DFT results

formula & case & method & remark & result \\
\hline
dimer-reconstructed Si(100)-(2×1) surface with each dimer atom capped by one F & etch step (*Si)2(*SiF)SiF + HF(g) → (*Si)(*SiF)SiF2 + *SiH (HF breaking the Si-Si back bond), 1.18 nm² slab cell & r2SCAN+rVV10 & - & Si-F separation at the saddle point (bond formed in the reaction) 1.90 Å; Si-H separation at the saddle point (bond formed in the reaction) 1.96 Å; r(F-H) at the TS, bond broken 1.05 Å; Si···Si separation in the transition state, a bond that is broken 2.77 Å; lower bound on the magnitude of the transition-state imaginary frequency 444 1/cm \\
amorphous oxide with a metal composition of In:Ga:Zn = 1:3:2 & Ga atom (bonded to 4 O and 1 H; to 5 O without the defect; 1.89 Å from the defect) at an O vacancy holding one H (charge -1; as H on metal; the missing O was bonded to 1 In and 2 Ga; nearest metals Ga at 1.8 Å, Ga at 2.0 Å, Ga at 2.8 Å, In at 3.0 Å and Zn at 3.3 Å) & r²SCAN & not checked against measurements; a learned potential made the glass; metals trap two of the electrons, and in HSE06 such forms are almost never as stable as charge +1; includes a lasting rearrangement of the glass; without the cell's charged background, about 0.2 eV higher per unit of positive charge; with the core hole its sign may differ & initial-state Ga 1s core-level shift (CLS) from the mean Ga binding energy in the defect-free film 0.26 eV; Ga 1s binding energy shift in the initial-state approximation, relative to the same atom without the defect 0.24 eV \\
α-quartz SiO2(10-10) with 7.6 vicinal silanols per nm² & Si atom (in C3H9Si; bonded to 3 C, and to O of the surface) of the adsorbed product of the step O-H* + SiMe3(NMe2) → O-SiMe3* + HNMe2, coverage 0.76 per nm² & HSE06 ΔSCF on r2SCAN+rVV10 geometries & its lab check passed, but had no case like this; the product may have lower forms & Si 2p3/2 core-electron binding energy (CEBE) from the adsorbate-free substrate's vacuum level on a scale anchored to one measured line 106.58 eV; Si 2p3/2 relative binding energy (substrate line set to zero) -2.25 eV \\
interstitial H in amorphous InGaZnO4 of low density (4.75 g/cm³) & 168-atom sample no. 4 & r2SCAN + transition-state theory & a learned potential made the glass; the activation energy is too high, to judge by measurements & diffusion activation energy of the defect (charge state +1, 100–400 °C) 1.28 eV; Arrhenius pre-exponential of the diffusivity as log10(D$_0$ in cm²/s), q = +1, T = 100–400 °C -1.6 \\
amorphous Si$_3$N$_4$ with 4.3×10¹⁴ cm⁻² NH$_2$ and 4.3×10¹⁴ cm⁻² NH & reaction [C2H2N3]* + MoCl5 → Cl* + [C2H2N3]MoCl4 at a full inhibitor layer of 1,2,4-triazole (bound by triazole + NH2* → C2H2N3* + NH3; 3.4 per nm²), less one molecule per cell,, at a gas pressure of 10 Pa, in a 1.16 nm² simulation cell & transition-state theory on optB88-vdW//r2SCAN+rVV10 & not checked against measurements; its edge-sharing tetrahedra may be unusually reactive; one patch of a glass that a learned potential made; the slab has a lower form; with estimated vibrations & log10 of the net rate per site in s⁻¹ at 250 °C, ignoring competing reactions -5.6; log10 of the net rate per site in s⁻¹ at 400 °C, ignoring competing reactions -3.2; log10 of the net rate per site in s⁻¹ at 550 °C, ignoring competing reactions -2.8 \\
aqueous oxidation of the Si-P bond of SiH2(OH)-PH2 (a cluster model of phosphorus-doped silicon) by peracetic acid & multistep oxidation in 1 M etchant with 3 extra explicit solvent waters & r2SCAN-D4/SMD//B3LYP-D4 & this method missed its lab check; B3LYP-D4 and ωB97M-V disagree, so the saddle may be misplaced & overall free-energy barrier ΔG‡ (25 °C, largest climb from the reactants or any earlier minimum) 46.6 kJ/mol; lg(k/s⁻¹) per bond from Eyring theory at 25 °C and c(etchant) = 1 mol/L 4.6 \\
Sr-doped, O-deficient tetragonal ZrO$_2$ (P42/nmc) with Sr on 3.12% of cation sites and compensating vacancies on 1.56% of O sites & film constrained in plane to the (001) net of the polar phase, biaxially strained by -3%, own lowest-energy orientation, alloy modeled by one Zr$_{31}$SrO$_{63}$ SQS & r2SCAN+rVV10 & - & volumetric mass density 6.158 g/cm3; effective polar phonon frequency 234 1/cm \\
gas-phase reaction SiH(NMe2)3 + NH3 → SiH(NH2)(NMe2)2 + HNMe2 & - & PBE0-D3(BJ) & not checked against measurements & reaction enthalpy at 298 K 4.8 kJ/mol; reaction entropy at 298 K and 1 bar 24 J/(mol K) \\